First-principles data

rev-vdW-DF2 predicts that adsorbed Cl atom (Cl_ad) on free-standing monolayer 1T-HfSe₂ (remark: such values missed their lab check) has a transition level above valence band (+1/-1) of -0.12 eV, a transition level below conduction band (+1/-1) of 0.69 eV and a transition level relative to the vacuum level (+1/-1) of -5.81 eV.

RPBE ΔSCF on r2SCAN+rVV10 geometries predicts that a surface Cu atom (bonded to 9 Cu, and to Si of the adsorbate; level with the adsorbate-free surface's top heavy atom; one of 3 alike) beside reacted SiI4 (split into ISi (on Cu) and 3 × I (on Cu)) on bare Cu(111) (coverage 1.14 per nm²) (remark: its lab check passed, but had no case like this; other products may be lower) has a core-level Cu 2p3/2 binding energy (from the Fermi level, calibrated to one measured line) of 933.10 eV and a core-level Cu 2p3/2 binding-energy shift (relative to the substrate's own line) of 0.29 eV.

rev-vdW-DF2 gives the band of the bend of H bonded to two Ge (mixed with the bend of GeH bonded to two Ge; the lower in wavenumber of 2 such; one mode per cell) at the reacting site after the step H* + H* → H2(g) (with both atoms from the first of two neighbouring top atoms that aren't dimerised (GeH-H and GeH-H); each site atom also has an outer H) on H-capped (001) face of germanium with 2×1 periodicity (A_cell = 2.6 nm²) (remark: the product may have lower forms) a harmonic wavenumber of 501 cm-1.

PBEsol ΔSCF on r2SCAN+rVV10 geometries predicts that a Hf atom (in C9H17HfN2O3; bonded to 2 N and 5 C, and to 2 O of the surface) of the adsorbed product of the step O-Hf(C5H5)(NMe2)2* + O3 → O-Hf(C5H5)(NMe2)(NMeCH2-OOOH)* (earlier: HfCp(NMe2)3 binds at O-H and loses NMe2 as HNMe2) on hydroxylated m-HfO₂(1̄11) slab with 2.3 singly coordinated and 2.3 bridge-bonded OH groups per nm² of surface (surface concentration Γ = 0.76 nm⁻²) (remark: not checked against measurements; the product may have lower forms; less sure for a transition metal in a compound) has a core-level Hf 4f7/2 binding-energy shift (relative to Hf bonded to 3 N and 5 C in gaseous HfCp(NMe2)3) of 0.72 eV.

LAK on r2SCAN geometries gives an O atom (bonded to 1 Ga and 3 Zn; 3.24 Å from the defect) at interstitial H (charge -1; as a hydroxyl; nearest metals Ga at 2.4 Å, Ga at 2.5 Å, Zn at 2.5 Å, Zn at 3.2 Å and In at 3.4 Å) in amorphous InGaZnO₄ with a low mass density of 4.75 g cm⁻³ (remark: such values missed their lab check; a learned potential made the glass; metals trap two of the electrons, and in HSE06 such forms are almost never as stable as charge +1; includes a lasting rearrangement of the glass) a quadrupole coupling C_Q of ¹⁷O of -1.90 MHz.

DFT-HSE06 predicts that the O-site F dopant in amorphous InGaZnO (In/Ga/Zn = 3/1/2) (O site originally coordinated by three In atoms at 2.07, 2.13 and 2.15 Å) (remark: a learned potential made the glass; not checked against measurements; one site in one model; the ion has left its site, so it's more like an interstitial near a neutral vacancy) has a transition level below conduction band (+1/-1) of -0.96 eV.

rev-vdW-DF2//r2SCAN+rVV10 predicts that the removal of one surface atom as RuO3(g) on clean Ru(0001) surface after uptake of 23.8 O atoms/nm² (A = 0.76 nm² per surface cell) (remark: not checked against measurements; a rebuilt layer, which a real surface needn't reach; an upper bound; r2SCAN+rVV10's magnetism here may be an artefact) has a removal energy (at the easiest site found, with any ligands taken from the surface) of 3.30 eV.

r2SCAN with HSE06 band edges predicts that O on the F site in CaF₂ (calcium fluoride) (Fm3̄m) (remark: the carriers may be the host's own; a charge may not be stable; the host's gap may be too narrow; this method missed its lab check) has a transition level above valence band (+2/+1) of 0.68 eV and a transition level below conduction band (+2/+1) of 8.77 eV.

PBEsol (partly with r2SCAN force constants) + T-matrix and Boltzmann transport predicts that Zn on Be's site in wurtzite BeO (P63mc) (neutral, 1e20 defects/cm³) (remark: the same calculation in r2SCAN missed its lab check) has a mean phonon-defect scattering rate (3 THz) of 7.8 ns⁻¹, a mean phonon-defect scattering rate (4 THz) of 130 ns⁻¹, a mean phonon-defect scattering rate (6 THz) of 120 ns⁻¹, a mean phonon-defect scattering rate (8 THz) of 61 ns⁻¹, a mean phonon-defect scattering rate (12 THz) of 77 ns⁻¹ and a mean phonon-defect scattering rate (16 THz) of 90 ns⁻¹.

HSE06 on r2SCAN+rVV10 geometries gives monoclinic (P21/c) Hf0.5Zr0.5O2 with Y on 6.25% of the cation sites, Ge on 3.12% of the cation sites and compensating vacancies on 1.56% of the O sites (stress-free, one quasi-random Zr15Hf14Y2GeO63 cell) (remark: not checked against measurements) a theoretical band gap (counting any defect levels) of 5.31 eV.

rev-vdW-DF2 gives atomic N on the Rh(100) surface (1.7 N atoms/nm², most stable site) a vibrational frequency of N in the fixed host (lowest of three modes) of 344 cm⁻¹, a vibrational frequency of N in the fixed host (middle of three modes) of 349 cm⁻¹ and a vibrational frequency of N in the fixed host (highest of three modes) of 358 cm⁻¹.

r2SCAN on HSE06 geometries gives Cu on Si's site in 4H-SiC (P63mc) (4H polytype, charge 0, spin 3/2, on the hexagonal site of Si, about C3v symmetry, nucleus: C with 4 Si at 1.88 to 1.89 Å, 4.76 Å from the atom with the most spin, mean of 6 alike) a net spin on the atom (in its Voronoi cell) of 0.043 electrons.